Computed values

According to r2SCAN ΔSCF on r2SCAN+rVV10 geometries, a C atom (bonded to 2 C and Si) of intact adsorbed SiPh(OMe)3 on amorphous Al2O3 with 7.2 OH per nm² (coverage 0.45 per nm²) (remark: its lab check passed, but had no case like this; one small patch, and a learned potential made the glass; the surface is metastable, as it has a lower form) has a core-level C 1s binding energy (from the vacuum level of the adsorbate-free surface, calibrated to one measured line) of 289.79 eV.

At the HSE06 hybrid DFT level, the Hf<sub>Ge</sub>-P<sub>Ge</sub> complex in α-quartz GeO<sub>2</sub> [P3<sub>1</sub>21, #152] (charge 0, spin 1/2, about C1 symmetry, nucleus: Ge with 4 O at 1.73 to 1.75 Å, 3.2 Å from the atom with the most spin) (remark: this charge is never the stable one; the isotropic part lacks core polarization) shows a principal ⁷³Ge hyperfine value (smallest in size) of -31.1 MHz, a principal ⁷³Ge hyperfine value (middle in size) of -31.1 MHz and a principal ⁷³Ge hyperfine value (largest in size) of -34.5 MHz.

According to ωB97X-D3(BJ), the pre-reaction complex of the gas-phase ligand exchange ScBr<sub>3</sub> + SiH<sub>2</sub>Cl<sub>2</sub> → ScHBr<sub>2</sub> + SiHBrCl<sub>2</sub> (in the singlet electronic state) has a Si-Br distance (bond that the reaction forms) of 3.43 Å and a Si-Br Mayer bond order (bond that the reaction forms) of 0.07.

At the RPBE//r2SCAN+rVV10 level, the etch step SF4(g) → F (on 1 Mg) + SF3 (on 2 Mg and 1 O), with the surface's Mg-O parted (SF4 breaking its S-F bond) on bare MgO(100) slab (1.41 nm² surface cell) (remark: not checked against measurements; a barrierless path may exist; the path starts from an adduct; the saddle covers only a later part of the step; the saddle covers only part of the step) shows a reverse barrier of 0.24 eV.

At the level of a collision-limit estimate on r2SCAN-D4//PBE0-D3(BJ), the gas-phase reaction WCl5(AsH3) → WCl5 + AsH3 (remark: not checked against measurements; spin-orbit coupling is treated only roughly; at the collision or kT/h limit) shows a log10 of an upper bound on the high-pressure rate constant in s⁻¹ (300 °C) of 13.1.

At the HISS level, a near-interface O vacancy with incorporated Cl in the Si<sub>4</sub>O<sub>5</sub>N<sub>2</sub>/Si(001) stack (z = 0.3 Å into amorphous Si<sub>4</sub>O<sub>5</sub>N<sub>2</sub>, with z = 0 at interface 1) (remark: one site in one model; its depth differs with its charge; not checked against measurements) shows a passivation reaction energy (negative if exothermic) exchanging atoms with Cl2 molecules (Fermi level at mid-gap of Si) of -0.80 eV and a passivation reaction energy (negative if exothermic) from HCl, releasing 1/2 H2 (Fermi level at mid-gap of Si) of 0.22 eV.

At the binary-encounter-Bethe (BEB) theory on G0W0 levels//ωB97X-D3(BJ) level, gaseous B(OMe) (name: methoxoboron) (remark: not checked against measurements) shows an electron energy at the peak of the ionization cross section of 78 eV.

At the harmonic transition-state theory on RPBE//rev-vdW-DF2 level, the fragmentation of surface-bound Al(CH<sub>3</sub>)<sub>2</sub>Cl into Al(CH<sub>3</sub>)Cl and CH<sub>3</sub> adsorbates on Al-terminated Al<sub>3</sub>Ta(110) after preadsorption of 15.1 × 10¹⁴ F atoms/cm² (surface cell area 1.4 nm²) (remark: the layer has a lower arrangement that the search missed; the saddle has no imaginary mode on a rigid slab; the surface itself rearranges; counts from the reactant's rearranged layer; the search may have missed a lower arrangement of the layer; may include a further rebuilding of the surface; any barrier to entering the layer is left out; may be too fast, as any rise to the separated fragments isn't counted) shows a log10 of the reaction probability per collision from the gas (300 °C, if the layer doesn't block it) of -19.1.

According to r2SCAN+rVV10, Se on S's site beside a vacancy of S across the layer in free-standing monolayer 2H-WS2 (remark: such values missed their lab check) has a transition level above valence band (0/-1) of 1.81 eV, a transition level below conduction band (0/-1) of 0.16 eV and a transition level relative to the vacuum level (0/-1) of -4.14 eV.

According to PBEsol on HSE06 geometries, Y on Al's site next to a vacancy of Al in wurtzite AlN [P63mc] (charge -1, spin 1, about Cs symmetry, nucleus: Al with 4 N at 1.87 to 1.89 Å, 1.88 Å from the atom with the most spin, mean of 2 alike) (remark: the isotropic part lacks core polarization) has an isotropic ²⁷Al hyperfine coupling a of -9.04 MHz and an axial ²⁷Al hyperfine coupling b (A∥ = a + 2b) of 0.65 MHz.

According to BEEF-vdW on rev-vdW-DF2 geometries, an ordered monolayer of the amine C6H7N (R-NH2 → RNH2*, R = phenyl) on bare Ni(111) (3.21 molecules per nm², 1 per cell) (remark: this kind of calculation missed its lab check; such changes were mostly too negative) has a change in work function on coating of -1.90 eV.

According to HSE06 hybrid DFT, the V<sub>F</sub>-V<sub>F</sub> complex in fluorite CaF<sub>2</sub> (lowest formation energy configuration for each q) (remark: a doubtful electronic state; not checked against measurements) has a lowest principal value of the elastic dipole (positive if it expands the crystal) (charge 0) of 0.0 eV, a middle principal value of the elastic dipole (positive if it expands the crystal) (charge 0) of 1.5 eV and a highest principal value of the elastic dipole (positive if it expands the crystal) (charge 0) of 2.7 eV.

At the DD-RSH-CAM level, Ba on Al's site in YAG (Y3Al5O12) [Ia-3d] (on the 24d site with 4 O neighbours at a mean 1.77 Å) (remark: this charge state isn't settled) shows a distance from the Ba atom to its nearest neighbour, O (charge +3) of 2.33 Å, a displacement of the Ba atom from the lattice site (charge +3) of 0.60 Å, a distance from the Ba atom to its nearest neighbour, O (charge +1) of 2.35 Å, a displacement of the Ba atom from the lattice site (charge +1) of 0.67 Å, a distance from the Ba atom to its nearest neighbour, O (charge -1) of 2.30 Å and a displacement of the Ba atom from the lattice site (charge -1) of 0.01 Å.

At the HSE06 hybrid DFT level, the N<sub>O</sub>-Y<sub>Ti</sub> complex in anatase O<sub>2</sub>Ti (charge -1, spin 1/2, about C2v symmetry, nucleus: Ti with 5 O at 1.92 to 1.99 Å and 1 N at 1.97 Å, 1.97 Å from the atom with the most spin, mean of 2 alike) (remark: this charge is never the stable one) shows an isotropic ⁴⁷Ti hyperfine coupling a of 4.81 MHz, an axial ⁴⁷Ti hyperfine coupling b (A∥ = a + 2b) of -0.32 MHz, a quadrupole coupling eQVzz/h of ⁴⁷Ti of -9.00 MHz, a field-gradient asymmetry η of 0.81, a net spin on the atom (in its Voronoi cell) of -0.022 electrons and a net s spin on the atom (in its PAW sphere) of -0.002 electrons.

According to HSE06 hybrid DFT, an added S atom (bonded to 3 Ga at 2.24 to 2.59 Å and 1 Zn at 2.27 Å; 2.6 Å into the amorphous InGaZnO4 from the interface) at an O vacancy with added S (charge 0; 2.6 Å into the amorphous InGaZnO4 from the interface) in a stack of all-amorphous Al<sub>2</sub>O<sub>3</sub>-on-InGaZnO<sub>4</sub> stack (remark: one small model of the interface) has an intrinsic-atomic-orbital (IAO) charge of S (ground state) of -0.53 e.

According to r2SCAN+rVV10, a-Si<sub>2</sub>N<sub>2</sub>O with NH<sub>2</sub>, OH and NH at 1.7, 3.4 and 3.4 per nm² respectively, after adsorption of 5.1 HF per nm² (1.18 nm² surface cell) (remark: a rebuilt layer, which a real surface needn't reach; one patch of a glass that a learned potential made; the starting surface has a lower form) has a shift of the vacuum level from the unmodified surface (against the potential deep in the slab) of 0.10 eV.

According to rev-vdW-DF2, the elementary step *HfNCl<sub>3</sub> → *HfCl<sub>3</sub> + *N on the Hf/N-terminated (100) facet of HfN (remark: the saddle has no imaginary mode on a rigid slab; the barrier may be too low, as DFT didn't follow the whole path) has a Hf-N distance in the transition state (breaking bond) of 2.87 Å, a net Bader charge on the adsorbate in the transition state of -1.36 e and a zero-point correction to the forward barrier of -0.03 eV.

At the HSE06 hybrid DFT level, the Pt<sub>Zr</sub> defect in monoclinic O<sub>2</sub>Zr [P2<sub>1</sub>/c, #14] (charge -3, spin 1/2, about C1 symmetry, nucleus: Pt with 4 O at 2.02 to 2.33 Å and 1 Zr at 2.79 Å, part of the defect and with the most spin) (remark: transition-metal guests' couplings missed their lab check; this charge is never the stable one; much of the isotropic part may be the PAW potential's error; the orbital term is left out, and may be large) shows a principal ¹⁹⁵Pt hyperfine value (smallest in size) of 649 MHz, a principal ¹⁹⁵Pt hyperfine value (middle in size) of 1270 MHz, a principal ¹⁹⁵Pt hyperfine value (largest in size) of 1391 MHz and a core-polarization part of the isotropic ¹⁹⁵Pt hyperfine coupling of -1236 MHz.

At the r2SCAN ΔSCF on r2SCAN+rVV10 geometries level, a C atom (bonded to 2 C and O) of intact adsorbed hexafluoroacetylacetone (enol) on NH-terminated TiN(111) (1 ML of NH on the sites of the next N layer) (θ = 1.08 nm⁻²) (remark: its lab check passed, but had no case like this; an idealized termination; a bond of the surface opens) shows a core-level C 1s binding energy (from the Fermi level, calibrated to one measured line) of 286.27 eV.

At the r2SCAN with half a core hole level, an O atom (of a hydroxyl; neighbours Zn at 1.99 Å (which has 4 O), In at 2.30 Å (6 O), In at 2.46 Å (6 O); H at 0.983 Å; 0.98 Å from the defect) at interstitial H (charge +1; as a hydroxyl; nearest metals Zn at 2.4 Å, Zn at 2.6 Å, In at 2.7 Å, In at 2.9 Å and In at 2.9 Å) in amorphous ternary oxide containing indium and zinc in a mole ratio of 2 to 1 (broadened by 1 eV, energy scale aligned to the experimental peak of ZnO) (remark: not checked against measurements; a learned potential made the glass) shows a peak cross-section of the O K-edge absorption (1st of 2 peaks) of 0.91 Mb and a peak cross-section of the O K-edge absorption (2nd of 2 peaks) of 1.21 Mb.

According to transition-state theory on r2SCAN+rVV10, the isolated Mg adatom on Zn(0001) at an A step (square microfacet) (remark: this method missed its lab check on barriers; the prefactor is assumed, and may be tenfold off; only a scale, as the barrier is under 3 kT) has a rate per path of descending the step by exchange (25 °C) of 1.4e+12 s⁻¹, a rate per path of descending the step by exchange (100 °C) of 1.7e+12 s⁻¹, a rate per path of descending the step by exchange (250 °C) of 2e+12 s⁻¹ and a rate per path of descending the step by exchange (400 °C) of 2.2e+12 s⁻¹.

According to harmonic transition-state theory on optB88-vdW//rev-vdW-DF2, the reaction Ru(cyclo[CCHCHCHCHCH])(chd)* → Ru(chd)* + cyclo[CCHCHCHCHCH]* on Ru(0001) precovered with 7.5 CO per nm² (1.59 nm² cell, chd: 1,3-cyclohexadiene) (remark: the same calculation in rev-vdW-DF2 missed its lab check on clean surfaces' barriers; an adsorbate's ring lies on the surface, and has nearly left its metal) has a log10 of the forward rate constant in s⁻¹ (200 °C) of 6.0, a log10 of the forward rate constant in s⁻¹ (300 °C) of 7.2 and a log10 of the forward rate constant in s⁻¹ (400 °C) of 8.0.

At the r2SCAN ΔSCF on r2SCAN+rVV10 geometries level, a C atom (bonded to 3 H and N; one of 6 alike) of intact adsorbed ZrCp(NMe2)3 on bare Pnma-NiSi(010) (shortest cell edge along b) (θ = 0.44 nm⁻²) (remark: not checked against measurements; the thin slab distorts; the surface is metastable, as it has a lower form; partly dissociated, with a bond stretched by over 18%; a charge-transfer final state, so the main line may lie higher) shows a core-level C 1s binding-energy shift (relative to C bonded to 3 H and N in gaseous ZrCp(NMe2)3, after adding the adsorbate-free surface's work function) of 0.00 eV and a final-state (screening) part of the C 1s shift (relative to C bonded to 3 H and N in gaseous ZrCp(NMe2)3, after adding the adsorbate-free surface's work function) of -1.48 eV.

At the HSE06 on r2SCAN geometries level, an O atom (bonded to 2 Ga and 1 Zn; 2.91 Å from the defect) at an O vacancy holding two H (charge +2; as one H on metal and a hydroxyl; the missing O was bonded to 1 Ga and 3 Zn; nearest metals Ga at 1.6 Å, Zn at 2.1 Å, Zn at 2.1 Å, Zn at 2.6 Å and In at 3.4 Å) in amorphous 1:3:6 indium-gallium-zinc oxide (remark: such values missed their lab check; a learned potential made the glass) shows a quadrupole coupling C_Q of ¹⁷O of 4.98 MHz.